First-principles data

When Ti2N2O in Cmc2_1 is calculated with PBEsol, the lowest optical-branch frequency at the BZ center (negative for an imaginary mode) is 106.0 1/cm, the average electronic part of the relative permittivity is 6.009, the Tr(κ_L)/3 at 300 K is 8.699 W/(m·K), the κ_l,avg (300 K, no isotope scattering) is 8.739 W/(m·K) and the directionally averaged long-wavelength refractive index is 2.451.